First-principles data

At the HSE06-D3(BJ)//r2SCAN+rVV10 with a ωB97M-V cluster correction level, the etch step (*Ge)3GeH + CF2(g) → (*Ge)2GeH-CF2-*Ge (CF2 inserting into the Ge-Ge back bond) on hydrogen-terminated germanium (111) with one Ge-H bond per top-layer atom (cell area 1.25 nm²) (remark: r2SCAN+rVV10 missed its lab check on barriers) shows an activation barrier relative to the adsorbed reactants of 1.25 eV, a ΔE_TS vs. isolated reactants of 1.14 eV, a reverse barrier of 1.91 eV and an effective barrier (largest energy rise from an earlier to a later state along the pathway) of 1.25 eV.